Calculated properties

crystal & system & theory & remark & result \\
\hline
hydroxylated (001) face of monoclinic-phase HfO$_{2}$ bearing 7.6 bridging OH groups per square nanometer & Hf atom (in C8H25HfN4; bonded to 4 N, and to 2 O of the surface) of reacted Hf(NMe2)4 (turned into C8H25HfN4 (with H from the slab, on Hf and O)), adsorbate coverage of 0.95 per nm² & r2SCAN+rVV10 & other products may be lower & smallest bond length d(Hf–N) 2.07 Å; maximum Hf–N bond length 2.35 Å; shortest Hf–O_surf bond distance 2.14 Å; d$_{max}$(Hf–O_surf) 2.32 Å; vertical offset Δz from the highest non-H atom of the pre-adsorption surface 1.8 Å \\
silanol-terminated α-quartz SiO$_{2}$(0001) slab (geminal SiOH: 9.7 nm⁻²) & Hf atom (in C12H33HfN4; bonded to 4 N, and to O of the surface) of reacted Hf(NEtMe)4 (turned into C12H33HfN4 (with H from the slab, on O)), adsorbate coverage of 0.70 per nm² & r2SCAN+rVV10 & other products may be lower & smallest bond length d(Hf–N) 2.02 Å; maximum Hf–N bond length 2.37 Å; hafnium–oxygen bond distance to the surface 2.22 Å; vertical offset Δz from the highest non-H atom of the pre-adsorption surface 2.5 Å \\